Mg/Nb-codoped Hf$_{0.5}$Zr$_{0.5}$O$_2$ in the antipolar Pbca phase, 6.25 cation% Mg and 12.5 cation% Nb, zero external stress, random alloy modelled by one Hf$_{13}$Zr$_{13}$Nb$_4$Mg$_2$O$_{64}$ SQS; PBEsol (remark: not checked against measurements); shortest edge of the pseudocubic cell 4.981 Å; middle edge of the pseudocubic cell 5.041 Å; longest edge of the pseudocubic cell 5.210 Å
gaseous RhOF, name: fluorooxorhodium; binary-encounter-Bethe (BEB) theory on Hartree-Fock orbitals with an ωB97M-V threshold (remark: not checked against measurements); total electron-impact ionization cross section at 12 eV 0.0714 Å²
SiH$_4$ on the (211) surface of iridium precovered with 14.6 fluorine atoms per nm², surface cell area 1.09 nm²; rev-vdW-DF2 (remark: the layer rearranges into a lower form than its reference; it may split as it lands); shortest bond from adsorbate Si to surface Ir 2.73 Å; shortest bond from adsorbate H to surface Ir 1.65 Å; longest Si-H bond length within the adsorbate 1.72 Å
gas-phase ligand exchange between SnH$_2$(CH$_3$)$_2$ and AlH$_3$ to form SnH$_3$(CH$_3$) and AlH$_2$(CH$_3$); PBE0-D3(BJ)//ωB97X-D3(BJ) (remark: not checked against measurements); activation enthalpy at 298 K (from separated reactants, singlet path) 20.1 kJ/mol
a shorted capacitor of polar (Pca21) Hf0.5Zr0.5O2 (111) between Pt(111) electrodes, 6 cation planes thick, ordered alloy, fcc Pt strained to fit the film, abrupt single-domain model, polarization counted from cubic fluorite, with Nb in place of all the outermost cations and 1/2 O added for each outermost cation at its top interface, polarized away from the top interface, at the interface that the polarization points away from; r2SCAN+rVV10 (remark: not checked against measurements; an electrode reconstructed; the film reconstructed here); distance from the film's outermost cations to the electrode's first plane 3.66 Å; buckling of the electrode's first plane 0.20 Å; Bader charge of the nearer half of the electrode 1.52 e/nm²; mean Bader charge of the film's outermost O -1.05 e; greatest height of the film's O beyond its outermost cations 1.73 Å
reaction Al(N(CH3)2)2I* → Al(N(CH3)2)I* + N(CH3)2* on Al/Cu-terminated η2-CuAl(001) (axes b < c < a); rev-vdW-DF2 (remark: this method puts whole depositions too far uphill); reaction energy (each species adsorbed separately) 0.30 eV
alpha-BeO, palladium interstitial defect (Pd$_\text{i}$), in the lowest-lying minimum on its diffusion path; HSE06 (remark: not checked against measurements); lowest principal value of the elastic dipole (positive if it expands the crystal) (charge 0) 25.0 eV; middle principal value of the elastic dipole (positive if it expands the crystal) (charge 0) 31.5 eV; highest principal value of the elastic dipole (positive if it expands the crystal) (charge 0) 39.9 eV
five-coordinate site of CrF$_3$(01-12), reaction Cr* + 3 F* + 3 SiCl4(g) → Cr vacancy + CrCl3(g) + 3 SiFCl3(g) at a top Cr atom (originally bonded to 5 F), 1.27 nm² surface cell; HSE06-D3(BJ)//r2SCAN+rVV10 (remark: r2SCAN+rVV10 missed its lab check on which materials etch; includes a rearrangement of the surface); overall reaction energy per atom removed 4.11 eV
anatase TiO$_2$:Ta (I41/amd) with Ta_Ti on 1.56% of Ti sites, 4.6×10²⁰ cm⁻³, periodically repeated neutral dopants, lattice constants fixed at the undoped r2SCAN values, no SOC; TASK on r2SCAN geometries (remark: not checked against measurements); Fermi level above the conduction band edge 0.201 eV
hydroxylated α-cristobalite SiO$_2$(101) with 4.9 single silanols per nm², reaction O-SiMe3* + Ta(NMe2)5 → O-Ta(NMe2)4* + SiMe3(NMe2) (inhibitor's displacement; following O-H* + SiMe3(NMe2) → O-SiMe3* + HNMe2; the grafted Si is bonded to one O of the surface), 1.63 nm² surface cell; HSE06-D3(BJ)//r2SCAN+rVV10 (remark: not checked against measurements; a lower path may exist; the saddle covers only part of the step); activation barrier (from the adsorbed state) 3.02 eV; transition-state energy (relative to the separated reactants) 1.96 eV; reverse barrier (from the adsorbed products) 2.75 eV; overall barrier (largest rise from any state to a later one, desorption included) 3.02 eV
antipolar o-Hf$_{0.5}$Zr$_{0.5}$O$_2$ (Pbca) with 6.25% Er cation substitution compensated by 1.56% vacancies on the O sublattice, on a (111) polar-phase template at +2% epitaxial strain, in its own energetically favored orientation, one Hf$_{15}$Zr$_{15}$Er$_2$O$_{63}$ quasirandom configuration; LDA (remark: not checked against measurements); energy relative to the polar Pca21 film -9.5 meV per formula unit
CoSi$_2$ in Fm-3m, chlorine atoms randomly occupying cobalt lattice sites, concentration 9% on the cobalt sublattice, 2.9 per 100 sites overall, frozen ions, orientationally averaged; r2SCAN + Kubo-Greenwood on PBEsol geometries (remark: many defects may have changed form on relaxing); residual resistivity 81.0 μΩ cm; residual resistivity per defect concentration 28 μΩ cm per % of sites
porous organosilicate glass (SiCOH) with two methyl groups to three Si (modelled as Si27C18O45H54), reaction Si-O + H2S → Si-SH + H-O of one molecule with one Si-O bond, at one 1.63 Å bond picked for a low product, with the attacked Si bonded to 3 O and 1 C, and the leaving O to 2 Si at an angle of 151° to the bond; PBE0-D3(BJ) on r2SCAN+rVV10 geometries (remark: the same calculation in r2SCAN+rVV10 missed its lab check on reaction energies; the glass is a bond-switching model); reaction energy (from the free gas and the empty glass, negative if favourable) 0.08 eV
diffusion of P along the Σ9 (221)[1-10] symmetric tilt grain boundary of fcc Rh; RPBE (remark: the same calculation in r2SCAN missed its lab check; may depend on the cell's width); migration barrier of the P interstitial or interstitialcy (along [11-4]) 2.82 eV
wurtzite ZnO, sodium–sulfur defect pair (NaZn–SO), charge +3, C1 but nearly Cs symmetry, local vibrational mode: the highest of 6 found about its light atoms; HSE06 at r2SCAN's lattice (remark: its lab check passed, but had no case like this; further local modes may be missing); harmonic wavenumber 828 cm-1
WC in P-6m2, scandium at the tungsten position (ScW), element-rich limits at μ$_i$ = μ$_i$(pure element) or where a vacancy formation energy reaches zero, other compounds neglected; r²SCAN (remark: not checked against measurements; may not be converged with the cell's size); solution energy (W-rich, Sc from bulk Sc) 1.74 eV; solution energy (C-rich, Sc from bulk Sc) 1.28 eV
ordered Hf$_{0.5}$Zr$_{0.5}$O$_2$ in Cmmm, potassium at the zirconium position (KZr); HSE06 (remark: the host's gap may be too narrow); transition level above valence band (+1/0) 0.83 eV; transition level below conduction band (+1/0) 4.52 eV; transition level above valence band (0/-3) 1.07 eV; transition level below conduction band (0/-3) 4.29 eV
baddeleyite-type HfO$_2$, tin–tantalum defect pair (SnHf–TaHf), charge -1, atom: Sn with 7 O at 2.12 to 2.58 Å, part of the defect; r2SCAN ΔSCF (remark: such values missed their lab check, which had only other elements); core-level Sn 3d binding-energy shift (relative to Sn on Hf's site at charge 0) -2.13 eV; initial-state part of the Sn 3d shift (relative to Sn on Hf's site at charge 0) -1.86 eV; final-state (screening) part of the Sn 3d shift (relative to Sn on Hf's site at charge 0) -0.27 eV
thermal ALD of W on W(110) from WCl5, then Si2H6, doses: 10 Pa for 2 s then 100 Pa for 10 s, with 5 s purges; a mean-field microkinetic model on r2SCAN+rVV10//rev-vdW-DF2 (worse than guessing on published processes) (remark: this model missed its lab check; some by-products' volatility is assumed; no growth of W, with solid WSi2 favoured; that may be false, as this functional puts deposition too far uphill); net W growth per cycle (100 °C) 0.00 atoms/nm²
TiB2 in P6/mmm, dissolved Bi, rich limits set by the pure elements or spontaneous vacancies, ignoring other compounds; optB86b-vdW on r2SCAN geometries (remark: the same calculation in r2SCAN missed its lab check; may not be converged with the cell's size; this route is in doubt); equilibrium activation energy of diffusion by Ti vacancies, from its most stable site (Ti-rich) 10.24 eV; equilibrium activation energy of diffusion by Ti vacancies, from its most stable site (B-rich) 6.75 eV
short-circuited metal-ferroelectric-metal capacitor with (001)-oriented Pca21 Hf$_{0.5}$Zr$_{0.5}$O$_2$ and RuAl(110) electrodes, 8 cation planes thick, ordered alloy, CsCl-type RuAl strained to fit the film, abrupt single-domain model, polarization counted from cubic fluorite, with 1 O removed for each outermost cation at its top interface, at the bottom electrode; r2SCAN+rVV10 (remark: this method missed its lab check; includes any change in the interface's bonding); change in the electron barrier on polarization switching (pointing away from the electrode minus toward it) -0.35 eV; effective screening length -0.032 Å
4H-SiC in P6$_3$mc, carbon–magnesium defect pair (CSi–MgSi), 4H polytype, charge -1, spin 1/2, on the quasi-cubic site of Si and the quasi-cubic site of Si, about C1 symmetry, nucleus: C with 1 C at 1.67 Å and 3 Si at 1.92 to 1.94 Å, 2.5 Å from the atom with the most spin; r2SCAN on HSE06 geometries (remark: in a test radical the isotropic part was over 25% off the all-electron value); isotropic ¹³C hyperfine coupling a 43.7 MHz; axial ¹³C hyperfine coupling b (A∥ = a + 2b) 8.08 MHz
beta-Ga$_2$O$_3$ in C2/m, sulfur–vacancy defect pair (SO–VO), O sites with 3 Ga ligands, mean bond length 1.91 Å, and 4 Ga ligands, mean bond length 2.01 Å, net spin moment 1 μB when the charge is +3 and 0 μB when it is +2; HSE06 (remark: one charge is never the lowest (negative U); the same atoms are lower as another defect; the pair isn't bound at some charges; such barriers missed their lab check, and real ones can be far lower); Marcus capture barrier (electron capture at charge +3) 1.37 eV
oxygen vacancy with 2 incorporated hydrogen atoms near the interface of monoclinic HfO$_2$(001) on amorphous SiO$_2$, depth in a-SiO$_2$ = 2.0 Å, relative to interface 1; HISS (remark: one site in one model; a nearby site is lower; a lower state of another sort isn't counted; not checked against measurements); binding energy (positive if bound) relative to 2 free H atoms (charge 0 before and after) 5.06 eV; binding energy (positive if bound) relative to 2 free H atoms (Fermi level at the CBM of monoclinic HfO2) 5.06 eV